crystal	symmetry	method	effective mass of holes mh along the highest-mass direction [m0]	effective hole mass for density of states calculations [m0]	effective density of states in the valence band at 300 K [per cm³]
orthorhombic PdS2	Pbca	HSE06 with spin–orbit coupling	2.4	1.1	2.8e+19